Calculated properties

crystal & case & theory & remark & infrared intensity (per cell, field normal to the surface) [km/mol] \\
\hline
α-cristobalite SiO2(101) with 4.9 single silanols per nm² & band of the bend of OH bonded to Si (mixed with the Si-O stretch of OH bonded to Si; motion of the slab's own bonds; the 3rd highest in wavenumber of 3 such; 2 modes per cell) at the reacting site before the step Hf-O-H* + ZrCl4 → Hf-O-ZrCl3* + HCl (earlier: HfCl4 binds at O-H and loses Cl as HCl, then H2O replaces the grafted group's Cl with OH, releasing HCl (three times)), 1.6 nm² cell & PBEsol & not checked against measurements & 29 \\
β-Si$_3$N$_4$(0001) functionalized with NH$_2$ at 6.0/nm² and NH at 6.0/nm² & band of the antisymmetric N-H stretch of NH2 bonded to Si (one mode per cell) at the reacting site after the step N-H* + HfCl4 → N-HfCl3* + HCl, 1.5 nm² cell & r2SCAN+rVV10 & not checked against measurements; the product may have lower forms & 1.5 \\